Calculated properties

At the the study of adsorption in HSE06 (starting from r2SCAN's structures) level, Cd2ZnO3 (010) (space group Cmc21, orthorhombic) (remark: at this coverage) shows a H adsorption energy (HSE06) of -0.736 eV.